Computed values

compound & space group & system & functional & result \\
\hline
Y2SeS2 & C2/c & - & PBEsol & average electron effective mass 0.42 m₀ \\
ZnHg$_2$SeTe$_2$ & Imm2, No. 44 & pressurized to 3 GPa & PBEsol & atomic volume 28.6 Å³/atom \\